Simulation summary

formula; space group; case; theory; absorption edge at α = 10 μm⁻¹ [eV]; reflectance at 589 nm [%]; n(589 nm); k (589 nm); n(193 nm); k (193 nm); lab value
Sn2Pt2S3Se5; Pm; in the unit cell of Ti2Pt2S3Se5; rev-vdW-DF2; 1.297; 48.88; 4.016; 2.503; 1.626; 2.344; -
double perovskite Ba2YSbO6; -; -; DD-RSH-CAM; 7.999; 8.902; 1.851; 0.000; 2.111; 0.000; -
orthorhombic CsPbBr3; Pnma; -2.4% uniaxial strain parallel to [010]; DFT-HSE06; 4.649; 11.53; 2.029; 0.000; 1.814; 1.514; -
Mg2SiO4; P-3m1; -0.75% uniaxial strain parallel to [1-100]; DFT-HSE06; 7.732; 5.405; 1.606; 0.000; 1.763; 0.000; unstrained Mg2SiO4 (forsterite, Pnma): refractive index 1.63 (at 589 nm, single value)
YRhZn4; F-43m; -; DFT-r2SCAN; 1.164; 62.23; 5.155; 4.088; 1.063; 1.804; -
Sr2ZrO2Se2; I4/mmm; -; DFT-r2SCAN; 2.938; 20.73; 2.671; 0.007; 2.459; 1.558; -
CuBSSe; Cc; +1.6% biaxial strain in the (100) plane; mBJ; 3.029; 25.07; 3.006; 0.001; 2.753; 1.369; -
TiGeO4; C2/m; C2/m ordering, 25% unlike pairs; DFT-PBEsol; 3.229; 18.57; 2.514; 0.000; 2.301; 0.974; -